Calculated properties

According to HSE06, K₄MgTe₃O₁₂ (R3̄m) has a calculated bandgap energy of 3.62 eV.
According to r²SCAN, La₂EuO₃I₃ (Pmmn) has a formation energy from the elements of -2.87 eV per atom.